Task: estimate the r²SCAN result for Nb₅Ru₁₀AlB₄ (space group P4/m).
Answer: mean atomic volume 13.0 Å^3/atom

Q: What does r²SCAN+rVV10 give for FrK₅I₆ (space group C2/m)?
A: The mean atomic volume is 45.8 Å^3/atom.

Task: estimate the r²SCAN result for MgVPd4 (space group P4/mmm).
Answer: mean atomic volume 14.9 Å^3/atom

Task: estimate the r²SCAN result for K₃Tb₂ErO₆ (space group C2/m).
Answer: mean atomic volume 16.0 Å^3/atom

Q: What does r²SCAN give for LaIr₂Ga₅ (space group Immm)?
A: The mean atomic volume is 18.5 Å^3/atom.

Task: estimate the r²SCAN+U result for Cu₂V₃Sb(PO₄)₆ (space group P1).
Answer: mean atomic volume 12.4 Å^3/atom

Q: What does r²SCAN give for Ni₈RuSe₈ (space group Fm3̄m)?
A: The mean atomic volume is 16.8 Å^3/atom.

Q: What does r²SCAN give for Fe₃Co₂Rh₂ (space group R3̄m)?
A: The mean atomic volume is 12.5 Å^3/atom.

Q: What does r²SCAN give for CdHfGeO5 (space group C2/c)?
A: The mean atomic volume is 13.2 Å^3/atom.

Task: estimate the r²SCAN result for Sc2Se (space group C2/m).
Answer: mean atomic volume 20.8 Å^3/atom

Task: estimate the r²SCAN result for Na₄Y₃InO₈ (space group R3̄m).
Answer: mean atomic volume 13.4 Å^3/atom

Task: estimate the r²SCAN result for HfZr₅ (space group P6̄2m).
Answer: mean atomic volume 23.3 Å^3/atom